| crystal | symmetry | system | functional | remark | anisotropic ¹⁰⁷Ag hyperfine constant b (A∥ = a + 2b) [MHz] |
|---|---|---|---|---|---|
| C | Fd-3m | Ag on C's site, charge 0, spin 3/2, about Td symmetry, nucleus: Ag with 12 C at 1.90 to 2.58 Å, part of the defect and with the most spin | r2SCAN on HSE06 geometries | transition-metal guests' couplings missed their lab check; the orbital term is left out, and may be large | 0.00 |